Simulation summary

We ran vdW-DF2 on MgYNi2Ga2(10-10) [P-3m1] (10.8 Å film) and found that its electron work function is 4.70 eV.
We ran HSE12 on Fe5Ga(1 0 0) [Cmmm] (7.8 Å film) and found that its electron work function is 4.59 eV.
When a (001)-oriented slab of FeRh2Al8 (about 11 Å thick (on the ordered crystal's own axes), with Si for the outermost Al) is calculated with HISS (remark: doubtful), the electron work function is 4.47 eV.
When Y4CN(1 1 0) [Imma] (7.5 Å film) is calculated with DFT-r2SCAN, the electron work function is 2.54 eV.
When TaNb2Ge2(1 0 0) [P4/mbm] (10.2 Å film) is calculated with DFT-r2SCAN, the electron work function is 4.30 eV.
We ran DFT (LDA) on Nb7Rh6(10-11) [R-3m] (13.3 Å film) and found that its electron work function is 4.13 eV.
When a (110)-oriented slab of HfIrSn (about 9 Å thick, with Pt for the outermost Ir) is calculated with DFT-HSE06 (remark: doubtful: this k-mesh is coarse for a metal), the electron work function is 4.43 eV.
When RuAsTe(0 0 1) [P21/c] (8.8 Å film) is calculated with rSCAN, the electron work function is 4.68 eV.
When a (110) film of Hf2MnRh (about 9 Å thick, with Ir for the outermost Mn) is calculated with DFT-PBEsol, the electron work function is 4.38 eV.
We ran DFT-r2SCAN on Ca2Fe2Ge2N(0 1 0) [C2/m] (3.9 Å film) and found that its electron work function is 3.77 eV.
When VAu3(1 0 0) [P4/nmm] (6.2 Å film) is calculated with DFT-PBEsol, the electron work function is 4.83 eV.
When YPt2Al(11-20) [R-3m] (6.5 Å film) is calculated with HSEsol, the electron work function is 4.15 eV.
We ran DFT-HSE06 on a (001)-oriented slab of La4GeSb (about 9 Å thick (on the ordered crystal's own axes), with As for the outermost Sb) and found that its electron work function is 3.21 eV.
When Ti2WCu4Al(0 1 0) [P21/m] (8.3 Å film) is calculated with DFT-r2SCAN, the electron work function is 3.85 eV.
When TaPd2Zn(1 1 0) [P4/mmm] (4.0 Å film) is calculated with mBEEF, the electron work function is 4.41 eV.
We ran r2SCAN+SOC on the (100) surface of UBC [Cmcm] (3.6 Å film) and found that its electron work function is 3.17 eV.
We ran DFT-r2SCAN on Au6Ag2In(1 0 0) [C2/m] (8.7 Å film) and found that its electron work function is 4.69 eV.
We ran r2SCAN+SOC on CaPtSiGe2(1 0 0) [I4mm] (8.7 Å film) and found that its electron work function is 4.28 eV.
We ran BEEF-vdW on LaMnTiGe2(1 0 0) [I-4m2] (8.1 Å film) (remark: doubtful) and found that its electron work function is 4.06 eV.
We ran DFT-r2SCAN on La6Al7(10-11) [R-3m] (5.0 Å film) and found that its electron work function is 2.67 eV.
When CeTiGe(1 0 0) [I4/mmm] (4.0 Å film) is calculated with PBEsol+SOC, the electron work function is 3.11 eV.
When a (10-10)-oriented slab of BaSr2Au6 (about 7 Å thick ({11-20} on the underlying hexagonal axes), with Ag for the outermost Au) is calculated with DFT-PBEsol, the electron work function is 3.53 eV.
When MoCr4(1 0 1) [I4/m] (10.6 Å film) is calculated with r2SCAN+rVV10, the electron work function is 4.19 eV.
When a (100)-oriented slab of RhAs (about 11 Å thick, with P for the outermost As) is calculated with DFT-PBEsol, the electron work function is 5.21 eV.